Computed values

pair of neutral Ar and Ta atoms in vacuum, in the lowest electronic state located by scalar-relativistic r2SCAN -> HOMO energy at 0.3 Å -4.72 eV, HOMO energy at 0.35 Å -4.69 eV, HOMO energy at 0.4 Å -4.19 eV, HOMO energy at 0.45 Å -3.98 eV, HOMO energy at 0.5 Å -4.02 eV, HOMO energy at 0.6 Å -4.54 eV
reaction Al(C2H5)(acac)* → Al(C2H5)* + acac* on Al-terminated RuAl(100), acac: acetylacetonate by rev-vdW-DF2 (remark: this method missed its lab check; only an estimate, as no saddle converged) -> forward activation barrier from the adsorbed reactant 2.30 eV
bare NiAl(110), surface Ni atom (bonded to 6 Al and 4 Ni, and to Cl of the adsorbate; 0.1 Å below the adsorbate-free surface's top heavy atom) beside reacted SiMe2Cl2 (split into C2H6ClSi (on Al and Ni) and Cl (on Al and Ni)), coverage 1.08 per nm² by PBEsol ΔSCF on r2SCAN+rVV10 geometries (remark: its lab check passed, but had no case like this; other products may be lower) -> Ni 2p3/2 binding energy (referenced to the Fermi level, calibrated to one measured line) 852.50 eV, E$_B$(Ni 2p3/2) − E$_B$(substrate Ni 2p3/2) -0.37 eV
the gas-phase dissociation MeCHO⁺ → CH3CO + H⁺, parent molecule: acetaldehyde by ωB97M-V//ωB97X-D3(BJ) (remark: not checked against measurements) -> energy of dissociation at 0 K 7.14 eV
w-Ga$_{0.75}$Sc$_{0.25}$N:La with La at 12.5% of cation sites, fully relaxed Ga$_{30}$Sc$_{12}$La$_6$N$_{48}$ supercell, one special quasi-random structure by DFT-HSE06 (remark: not checked against measurements) -> static relative permittivity ε$_r$ normal to c at constant strain 12.20, static dielectric constant parallel to c at constant strain, ε$_∥$^S 15.65
Al$_7$BN$_8$ (Cm), O$_{\mathrm{i}}$, ordered phase of the alloy by DD-RSH-CAM (remark: the guest may have taken a host atom's site) -> shortest O–Al bond length, q = +4 1.77 angstrom, shortest O–Al bond length, q = +2 1.76 angstrom, shortest O–Al bond length, q = +1 1.78 angstrom, shortest O–Al bond length, q = 0 1.79 angstrom
rutile SnO$_2$, Co$_{\mathrm{i}}$ by DD-RSH-CAM (remark: a lower state may be missing; less sure for a partly filled d or f shell; the host's gap may be too wide; this method missed its lab check) -> trap level E$_t$ − E$_v$ (+3/+2) 1.57 eV, trap depth E$_c$ − E$_t$ (+3/+2) 2.57 eV
RuOCp adsorbed on Ru(0001) by rev-vdW-DF2 -> shortest bond from adsorbate Ru to surface Ru 2.53 angstrom, shortest O–Ru bond length between adsorbate and surface 2.04 angstrom, maximum Ru–C bond distance in the adsorbate 2.23 angstrom, r$_{max}$(C–C), adsorbate-internal bonds 1.44 angstrom, r(Ru–O) within the adsorbate 2.09 angstrom
CCO on Co(0001) by RPBE//rev-vdW-DF2 (remark: the same calculation in rev-vdW-DF2 missed its lab check) -> formation energy w.r.t. CH$_4$(g) + H$_2$O(g) + H$_2$(g) 3.65 eV
MoCl$_4$(ads) → MoCl$_3$(ads) + Cl(ads) on Mo(110) at a Zn precoverage of 14.3 nm⁻², periodic surface cell of 1.12 square nanometres by harmonic transition-state theory on RPBE//rev-vdW-DF2 (remark: may be too fast, as any rise to the separated fragments isn't counted) -> log10(k$_1$/s⁻¹), forward step, T = 200 °C 6.5, log10(k$_1$/s⁻¹), forward step, T = 300 °C 7.7, log10(k$_1$/s⁻¹), forward step, T = 400 °C 8.5, log10 γ at 300 °C, γ = reaction probability per gas-surface collision -5.5
borophosphosilicate glass with a 3:2:14 molar ratio of boron to phosphorus to silicon (model composition Si$_{28}$B$_6$P$_4$O$_{75}$), reaction B-O + H2O → B-OH + H-O of one molecule with one B-O bond, lowest among the bonds of this kind examined by r2SCAN+rVV10 (remark: this method missed its lab check on reaction energies; the glass is a bond-switching model) -> energy of the product minus that of the free molecule plus the empty glass -0.92 eV
amorphous phase of In-Ga-Zn-O with 3:1:1 cation stoichiometry, O atom (bonded to 3 In and 1 Ga; 2.88 Å from the defect) at interstitial H (charge +1; as a hydroxyl; nearest metals In at 2.4 Å, In at 2.8 Å, Zn at 2.8 Å, In at 2.8 Å and In at 2.9 Å) by LAK on r2SCAN geometries (remark: such values missed their lab check; a learned potential made the glass; the sign means little, as η is near 1) -> ¹⁷O NMR quadrupolar coupling parameter C_Q 2.40 MHz
V_O near the Al$_2$O$_3$/Al$_{0.25}$Ga$_{0.75}$N(0001) interface, 2.7 Å into the amorphous Al2O3 from interface 1, the Ga face, (0001), of Al0.25Ga0.75N against Al2O3, total charge +1, reaction: H in the O vacancy → the vacancy + H on a nearby anion by HISS + transition-state theory with a kT/h prefactor (remark: one path at one site in one model; not checked against measurements) -> log10 k$_f$ (k$_f$ in s⁻¹, ZPE-corrected) at 125 °C -19.4, log10 k$_f$ (k$_f$ in s⁻¹, ZPE-corrected) at 400 °C -6.0, log10 of the ZPE-corrected reverse rate constant in s⁻¹ at 125 °C 10.0, log10 of the ZPE-corrected reverse rate constant in s⁻¹ at 400 °C 11.4
the reaction NbCp(CO)4(g) + 2 SiH4(g) → NbSi2(s) + 5/2 C2H2(g) + 4 CO(g) + 4 H2(g) by optB88-vdW//rev-vdW-DF2 (remark: this method missed its lab check, putting depositions too far uphill) -> reaction energy (electronic) 7.52 eV, ΔG$_{rxn}$ (200 °C, each gas at 1 bar) 2.03 eV, ΔG$_{rxn}$ (300 °C, each gas at 1 bar) 1.01 eV, ΔG$_{rxn}$ (400 °C, each gas at 1 bar) -0.03 eV
wurtzite AlN co-doped with Li (4.17% of cation sites) and V (4.17% of cation sites), fully relaxed Al$_{44}$Li$_2$V$_2$N$_{48}$ supercell, one special quasi-random structure by DFT-PBEsol -> c-axis longitudinal acoustic velocity with piezoelectric stiffening 10.23 km/s
amorphous In-Ga-Zn oxide (In:Ga:Zn = 5:1:6), O atom (bonded to 1 In and 3 Zn; 3.62 Å from the defect) at an O vacancy holding two H (charge +2; as one H on metal and a hydroxyl; the missing O was bonded to 3 In; nearest metals In at 2.0 Å, In at 2.3 Å, In at 2.6 Å, In at 2.9 Å and In at 3.3 Å) by DFT-r2SCAN (remark: not checked against measurements; a learned potential made the glass; without the cell's charged background, about 0.2 eV higher per unit of positive charge; with the core hole its sign may differ) -> initial-state contribution to the O 1s binding energy shift from the average over O atoms in the defect-free film 0.55 eV, initial-state contribution to the O 1s binding energy shift, referenced to the same atom with no defect present 0.06 eV
bare bixbyite Y$_2$O$_3$(111) surface, reaction Y* + 3 HCl(g) + 2 CO(g) → Y vacancy holding 3 H + YCl3(CO)2(g) at a top Y atom (originally bonded to 5 O), in-plane supercell area: 1.94 nm2 by HSE06-D3(BJ)//r2SCAN+rVV10 (remark: not checked against measurements) -> overall reaction energy per atom removed -1.35 eV
gaseous TaF4(SMe), name: tetrafluoro(methanethiolato)tantalum by ωB97X-D3(BJ) -> zero-point energy 1.326 eV
polar orthorhombic (Pca21) Hf$_{0.5}$Zr$_{0.5}$O$_2$ with Ca on 3.12% of the cation sites and compensating vacancies on 1.56% of the O sites, ε = 0% (biaxial), (111) film, Zr$_{16}$Hf$_{15}$CaO$_{63}$ SQS supercell, uniform P reversal, spacer and polar layers trading places by DFT (LDA) (remark: not checked against measurements) -> ΔE$_{sw}$ (switching barrier) 51.0 meV per formula unit, ΔE(reversed − initial), same dopant site occupancy 19.7 meV per formula unit, half the switched polarization along c 52.0 μC/cm²
hafnon (HfSiO$_4$), Ru$_{\mathrm{i}}$, best-case growth conditions for incorporation, μ_Ru = 0 eV with the elemental standard state as zero by r2SCAN with HSE06 band edges (remark: a lower state may be missing; not checked against measurements) -> formation energy at the VBM for charge state +2 -1.26 eV, formation energy at the VBM for charge state +1 2.65 eV, formation energy at the VBM for charge state 0 6.77 eV, formation energy at the VBM for charge state -1 11.97 eV, formation energy at the VBM for charge state -2 16.93 eV, formation energy at the VBM for charge state -3 24.05 eV
amorphous phase of In-Ga-Zn-O with 2:3:1 cation stoichiometry, Zn atom (bonded to 4 O; 3.14 Å from the defect) at an O vacancy holding two H (charge 0; as two H on metals; the missing O was bonded to 1 In and 2 Ga; nearest metals Ga at 1.8 Å, In at 2.1 Å, Ga at 2.5 Å, Zn at 3.3 Å and Ga at 3.4 Å) by LAK on r2SCAN geometries (remark: such values missed their lab check; a learned potential made the glass) -> zinc-67 quadrupolar coupling C_Q 16.4 MHz
gas-phase ligand exchange between Ga(CH$_3$)$_3$ and SiH$_2$I$_2$ to form Ga(CH$_3$)$_2$I and SiH$_2$ICH$_3$ by transition-state theory with Eckart tunneling on PW6B95-D3(BJ)//ωB97X-D3(BJ) (remark: not checked against measurements) -> log10 k$_{HPL}$ at 100 °C (k in cm³/molecule/s) -26.9, log10 k$_{HPL}$ at 200 °C (k in cm³/molecule/s) -24.4, log10 k$_{HPL}$ at 300 °C (k in cm³/molecule/s) -22.7, log10 k$_{HPL}$ at 400 °C (k in cm³/molecule/s) -21.5
CH$_2$CHCO* → CH$_2$CCO* + H* on Rh(111) by rev-vdW-DF2 -> d$_{TS}$(C-H), breaking bond 1.56 angstrom, magnitude of the imaginary vibrational wavenumber at the saddle point, slab kept rigid 806 cm-1, q$_{Bader}$(ads) at the TS -0.25 e, E$_{ZPE}$(TS) − E$_{ZPE}$(IS) -0.15 eV
dried amorphous SiO2, with strained, exposed Si and 1.4 free OH per nm², F atom (in F2Hf; bonded to Hf; one of 2 alike) of reacted HfF4 (split into F2Hf (on O) and 2 × F (on Si)), coverage 0.69 per nm² by r2SCAN+rVV10 (remark: one small patch, and a learned potential made the glass; the surface is metastable, as it has a lower form; other products may be lower) -> F–Hf bond length 1.90 angstrom, height z (z = 0 at the top heavy atom of the adsorbate-free surface) 1.8 angstrom
ordered Hf$_{0.5}$Zr$_{0.5}$O$_2$ (P$\bar{1}$), Ti$_{\mathrm{Hf}}$, ordered phase of the alloy by r2SCAN with HSE06 band edges (remark: such peaks were too low in GaN; this method missed its lab check on levels) -> emission maximum assuming radiative hole capture by a center of charge -1 3.12 eV
SiC (P6$_3$mc), Frank partial bounding an intrinsic stacking fault, 4H crystal, dislocation running along ⟨11-20⟩, b = 1/4[0001], plane of the stacking fault (0001), energetically preferred core of those found, dipole-array cell with cores separated by 16 Å by DFT-r2SCAN (remark: not checked against measurements) -> Kb²/4π 0.785 eV/Å, excess volume per unit length, mean of the C and Si cores 1.5 Å³/Å
gaseous GeMe(NH2)3, name: triamino(methyl)germane by binary-encounter-Bethe (BEB) theory on Hartree-Fock orbitals with an ωB97M-V threshold (remark: not checked against measurements) -> total ionisation cross section σ$_{ion}$ for 10 eV electrons 0.122 Å², total ionisation cross section σ$_{ion}$ for 12 eV electrons 0.582 Å², total ionisation cross section σ$_{ion}$ for 15 eV electrons 1.81 Å², total ionisation cross section σ$_{ion}$ for 20 eV electrons 4.68 Å², total ionisation cross section σ$_{ion}$ for 30 eV electrons 9.04 Å², total ionisation cross section σ$_{ion}$ for 50 eV electrons 12.8 Å²
wurtzite GaN (P6$_3$mc), (N$_{\mathrm{i}}$ + N$_{\mathrm{i}}$) complex, energetically preferred configuration in each charge state by DFT-HSE06 (remark: not checked against measurements) -> relaxation volume for q = +2, E$_F$ at the VBM 21.0 Å³, relaxation volume at charge +2, Fermi level at the bottom of the conduction band 33.2 Å³, formation energy shift per percent of tensile biaxial (001) strain, q = +2, at E$_F$ = E$_V$ -623 meV/%, dE_f/dε for uniaxial stress ∥ [100] (ε > 0 in tension, q = +2, E$_F$ = E$_{VBM}$, min. over orientations) -278 meV/%, formation energy change per unit tensile strain under [100] uniaxial stress, highest value over orientations, q = +2, E$_F$ at the valence band maximum -79 meV/%
near-interface Si dangling bond backed by three Si, Si$_2$N$_2$O on Si(001), 1.0 Å into the Si from interface 2, total charge -1, reaction: Si-H → H in one of that atom's back bonds by DFT-HSE06 (remark: one path at one site in one model; a carrier stays in the bands, so the reacting atoms have another charge; this method missed its lab check) -> forward reaction barrier 1.70 eV, reverse barrier 0.27 eV, total-energy change from initial to final state 1.43 eV
I⁻ production by DEA to gas-phase BaI$_2$ with BaI as the neutral fragment by PBE0-D3(BJ)//ωB97X-D3(BJ) (remark: not checked against measurements) -> thermochemical threshold at 0 K 0.79 eV
Rh4 cluster on freestanding monolayer MoS$_2$ with one in 16 top S atoms missing, most stable configuration found, no reaction with the surface by r2SCAN+rVV10 (remark: this method missed its lab check; rests on an intact structure that is metastable against reacting with the surface) -> ΔE per atom relative to bulk metal 1.66 eV, E$_b$/n relative to isolated gas-phase atoms (positive = bound) 4.13 eV
wurtzite AlN co-doped with B (16.7% of cation sites) and Lu (16.7% of cation sites), zero stress, single Al$_{32}$B$_8$Lu$_8$N$_{48}$ SQS, monodomain state by DFT-HSE06 (remark: the same calculation in r2SCAN+rVV10 missed its lab check) -> piezoelectric tensor component d$_{33}$ 10.0 pm/V, piezoelectric tensor component d$_{31}$ -4.3 pm/V, piezoelectric tensor component d$_{15}$ -2.3 pm/V, effective piezoelectric coefficient d33,f of a clamped film along c 6.42 pm/V